amorphous gallium zinc oxide with an atomic Ga:Zn ratio of 1:2, Zn atom (bonded to 4 O; 2.77 Å from the defect) at interstitial H (charge +1; as a hydroxyl; nearest metals Ga at 2.4 Å, Zn at 2.5 Å, Zn at 2.6 Å, Zn at 2.8 Å and Ga at 2.9 Å) | HSE06 on r2SCAN geometries (remark: such values missed their lab check; a learned potential made the glass; includes a lasting rearrangement of the glass) | quadrupole coupling C_Q of ⁶⁷Zn: 28.3 MHz